formula, case, method, remark, "C 1s BE (vs. E_vac of the adsorbate-free surface, one-point calibration to experiment) [eV]"
"dried amorphous SiO2 surface with strained, exposed Si and a free OH density of 1.4 nm⁻²", "C atom (bonded to 2 H and 2 C; the higher in binding energy of 2 such) of intact adsorbed BuSH, adsorbed at a surface density of 0.69 × 10¹⁴ per cm²", PBEsol ΔSCF on r2SCAN+rVV10 geometries, "its lab check passed, but had no case like this; one small patch, and a learned potential made the glass; the surface is metastable, as it has a lower form", 291.19